Computed values

| formula | symmetry | theory | remark | mixing energy relative to SrTiO3 and BaTiO3 in the I4/mcm structure [meV/atom] |
|---|---|---|---|---|
| BST 50/50 | Fm-3m, no. 225 | PET-OMAD-S (machine-learned potential) | doubtful: the cell and its end members may not have kept one structure | 6.866 |